DFT results

| formula | symmetry | system | method | result |
|---|---|---|---|---|
| Rh | Fm-3m | surface step with line direction [1-12] on the (110) plane, average over 11-fold coordinated Rh atoms (neighbors within 3.20 Å) on the stepped (11 9 -1) surface with 10.9 Å wide terraces and unreconstructed single-layer steps | DFT-PBEsol | outward displacement from the bulk position normal to the vicinal surface 0.03 Å; mean bond-length relaxation (d − d_bulk)/d_bulk -0.5 %; centroid of the occupied d-projected DOS with respect to E_F -3.00 eV |
| Ni | Fm-3m | [11-2]-oriented open step edge on the (111) face, 11-fold coordinated Ni atom (neighbors within 2.94 Å) on the stepped (243) surface with 7.3 Å wide terraces and unreconstructed single-layer steps | DFT-PBEsol | outward displacement from the bulk position normal to the vicinal surface 0.04 Å; mean bond-length relaxation (d − d_bulk)/d_bulk -0.2 %; centroid of the occupied d-projected DOS with respect to E_F -2.01 eV; magnetic moment on the atom 0.64 μ_B |
| ZrO2 | P42/nmc | (001) surface, tetragonal structure, 15.7 Å slab, relaxed in the 1×1 cell, cut between atomic planes 0.56 Å apart, with O outermost on both sides, for the outermost O atom | DFT (r2SCAN) | outward displacement from the ideal bulk position -0.04 Å; in-plane shift Δr_∥ from the bulk lattice site 0.00 Å; partial charge from Bader analysis -1.27 e; closest O-Zr contact 2.029 Å |
| Al3Ir | P6_3/mmc | (10-10) face, Na3As-type structure, 18.5 Å slab, relaxed in the 1×1 cell, a cut that shares one atomic plane's atoms between the two sides, with Al outermost on both sides, for the Al atom 2.37 Å below the outermost atom | DFT (r2SCAN) | outward displacement from the ideal bulk position 0.03 Å; in-plane shift Δr_∥ from the bulk lattice site 0.01 Å; partial charge from Bader analysis 1.86 e; closest Al-Ir contact 2.543 Å |
| OSr | Fm-3m | (110) face, 16.4 Å slab model cleaved across an interlayer gap of 1.82 Å, relaxed with (1×1) periodicity, each face ending in Sr and O, O atom 0.10 Å deeper than the atom nearest the vacuum | DFT (r2SCAN) | outward displacement from the ideal bulk position -0.21 Å; in-plane shift Δr_∥ from the bulk lattice site 0.00 Å; partial charge from Bader analysis -1.53 e; closest O-Sr contact 2.404 Å |
| AlN | F-43m | (110) surface, 18.5 Å slab, relaxed in the 1×1 cell, cut between atomic planes 1.54 Å apart, with Al and N outermost on both sides, for the Al atom 0.18 Å below the outermost atom | DFT (r2SCAN) | outward displacement from the ideal bulk position -0.19 Å; in-plane shift Δr_∥ from the bulk lattice site 0.19 Å; partial charge from Bader analysis 2.35 e; closest Al-N contact 1.779 Å |
| Ir | Fm-3m | kink in the step along [011] on the (100) surface, unreconstructed, from the vicinal (29 -5 3) surface with kinks 10.8 Å apart and terraces 9.8 Å wide, mean over the Ir atoms with 7 neighbours within 3.25 Å | DFT-PBEsol | outward displacement from the bulk position normal to the vicinal surface -0.17 Å; mean bond-length relaxation (d − d_bulk)/d_bulk -2.5 %; centroid of the occupied d-projected DOS with respect to E_F -2.87 eV |
| Co | P6_3/mmc | surface step with line direction [0001] on the (10-10) plane, (4-1-30) vicinal slab, no reconstruction, step height 1 layer, terrace width 8.6 Å, short first interlayer spacing on the terrace, lowest-energy step-edge termination (PBEsol), minimum coordination number 7 at Co, mean for Co sites of coordination number 7 within 2.92 Å | DFT-PBEsol | outward displacement from the bulk position normal to the vicinal surface -0.10 Å; mean bond-length relaxation (d − d_bulk)/d_bulk -2.1 %; centroid of the occupied d-projected DOS with respect to E_F -2.15 eV; magnetic moment on the atom 1.85 μ_B |